r2SCAN meta-GGA run on intermetallic CaMgPt2Al2 (10-10) [P-3m1, #164], thickness t = 3.8 Å finished: mean nearest-neighbour distance = 2.543 Å, film thickness measured between the outermost atomic centers = 3.394 Å, shortest interatomic distance = 2.380 Å
r2SCAN meta-GGA run on Ba3LaAu4 [P4/mmm], Ag substituting for Au (8-fold site), 1 in 16 finished: lattice parameter along the a axis = 3.930 Å, c = 15.81 Å, mean distance between the dopant and its 8 nearest neighbours = 3.467 Å, volume change per atom = 0.310 %
r2SCAN+D3(BJ) run on intermetallic CaBi (110) [P4/mmm, #123], thickness t = 7.9 Å finished: theoretical bandgap = 0.0 eV
DFT-LDA run on HfAu2Zn [Fm-3m] finished: average DOS within approximately ±0.2 eV of the Fermi level = 0.385 states/eV per atom, Fermi-surface average of v_F = 7.414 10⁵ m/s
HSE06 hybrid DFT run on ordered Sn0.1875Si0.3125Ge0.5 [Pm, #6], Si-site Ga (GaSi) (site 3 of 5), 1 in every 10 substituted (remark: doubtful: it includes the strain energy of another functional's geometry) finished: substitutional energy = 0.0 eV
HSE06 hybrid DFT run on Ti2VSi2Ge (010) [Cmmm, #65], thickness t = 12.8 Å finished: vacuum work function = 3.8 eV
HSE12s run on WMo3P6SbAs [Cm, #8] finished: theoretical bandgap = 0.0 eV
HISS run on intermetallic TiCoPtAl [I-4m2, #119] finished: theoretical bandgap = 0.0 eV